| formula | case | method | remark | result |
|---|---|---|---|---|
| inverse perovskite Sc3AlC | crystal structure from r2SCAN | DFT (r2SCAN) | its Fermi surface is small, so slight doping could change this greatly | resistivity–mean free path product, constant-λ approximation 164 ×10⁻¹⁶ Ω m² |
| gaseous Mo(NtBu)2H⁻ | triplet, anion of: bis(tert-butylimido)hydridomolybdenum | ωB97X-D3(BJ) | a ground state's spin is unsure | Hirshfeld charge q(Mo) 0.32 e; Hirshfeld charge on each tert-butylimido ligand -0.54 e; net Hirshfeld charge on the single-atom hydrogen ligand of the central molybdenum -0.24 e; net Hirshfeld spin population at the Mo site 1.90; Hirshfeld spin population on each tert-butylimido ligand 0.03; Hirshfeld spin population of the monatomic H ligand on the central Mo 0.03 |
| the gas-phase dissociation C2H5Cl⁻ (in loosely held pieces) → CH3CHCl⁻ + H | parent molecule: chloroethane | ωB97M-V//ωB97X-D3(BJ) | not checked against measurements | D(0 K) 3.76 eV |
| gaseous InH2(OH) | - | PBE0-D3(BJ) | - | molecular dipole moment 1.90 D; HOMO level -8.27 eV; theoretical HOMO/LUMO gap, ΔEH-L 6.74 eV; zero point energy 65.2 kJ/mol; entropy at 298 K and standard pressure 276 J/(mol K); ω of the strongest IR band (harmonic) 541 cm⁻¹ |
| silicon monovacancy on the mixed calcium–silicon termination of CrB-type CaSi(001) | ideal bulk-truncated surface | RPBE | the same calculation in r2SCAN missed its lab check on pure metals' adatoms; may not be converged with the cell's size; this ideal face wouldn't be stable in equilibrium | migration energy barrier in the [100] direction 1.50 eV; barrier height for migration crosswise to [100] 1.50 eV |
| substrate-free film of 8 cation planes cut parallel to (100) from a halite-type MgO crystal (Fm-3m) | 2×2 supercell, 1 × (O adsorbed as peroxide) per 35 Å² cell on each surface | r2SCAN+rVV10 | not checked against measurements | surface stress component parallel to the 5.92 Å lattice vector (positive = tensile) 2.30 N/m; τ⊥ (surface stress normal to the 5.92 Å cell edge, tension positive) 2.30 N/m; magnitude of the surface stress fxy (x along the 5.92 Å cell edge) 0.00 N/m |
| In-Ga-Zn oxide (amorphous, 1:3:2 metal atomic ratio) | O atom (bonded to 2 Ga and 1 Zn at 1.83 to 1.95 Å), pristine, quenched model 3 | DFT (r2SCAN) | such values missed their lab check; a learned potential made the glass | ¹⁷O quadrupole coupling constant (C_Q) 5.21 MHz; η (EFG) 0.41 |
| a shorted capacitor of polar (Pca21) ZrO2 (001) between WSi2(110) electrodes | 8 cation planes thick, tetragonal WSi2 strained to fit the film, abrupt single-domain model, polarization counted from cubic fluorite | LDA on r2SCAN+rVV10 geometries | not checked against measurements; the electrode is strained by up to 7.2% | out-of-plane electric field in the film (negative when opposite to the polarization) 3.5 MV/cm |
| α-cristobalite SiO2(101) slab bearing 4.9 single silanols (≡Si-OH) per square nanometer of surface | band of the O-H stretch of weakly hydrogen-bonded OH bonded to Si (2 modes per cell) at the reacting site after the step O-H* + Si(nPr)Cl3 → O-Si(nPr)Cl2* + HCl, lateral cell size 1.6 nm² | r2SCAN+rVV10 | such values missed their lab check in r2SCAN+rVV10; the product may have lower forms; rough for a hydrogen-bonded group | Morse-corrected vibrational frequency 3544 cm⁻¹ |
| 0°-aligned MoSe2/MoSe2 bilayer with both layers on AbA sites | εxx = εyy = -2%, atomic planes listed from the bottom, A/B/C for anions and a/b/c for cations | DFT (LDA) | not checked against measurements | energy relative to AbA BcB stacking 66.87 meV per unit cell; interlayer spacing d (between the facing atomic planes) 3.813 Å |
| otherwise bare GaN(11-20) | reaction H* + H* → H2(g) (recombinative desorption) at two bonded surface atoms (Ga-H and N-H), 1.14 nm² slab cell | ωB97M-V//r2SCAN+rVV10 | r2SCAN+rVV10 missed its lab check on barriers | E_act 2.30 eV; activation energy of the reverse reaction starting from the adsorbed products 1.17 eV |
| polar Pca2₁ phase of ZrO2 with 6.25 cat.% Mn and compensating vacancies on 3.12% of O sites | cell relaxed to zero stress, single Zr30Mn2O62 SQS, all units switched together via the tetragonal structure | DFT-PBEsol | not checked against measurements | end-point energy difference of the switching path (final minus initial) at fixed dopant arrangement 16.6 meV per formula unit; spontaneous polarization Ps (half the switched charge along c) 45.9 μC/cm² |